H_i migration along the (11-22) twin boundary of WC-structure TaN; RPBE (remark: not checked against measurements); segregation energy referenced to the identical defect in bulk TaN (negative values favor segregation): -1.44 eV